## Fe5Co3NiPd [Cm]
DFT (PBEsol) results
remark: doubtful: the cell and its end members may not have kept one structure
enthalpy of mixing ΔH_mix from the C2/m end members Fe5Co3Ni2 and Fe5Co3Pd2: 21.66 meV atom⁻¹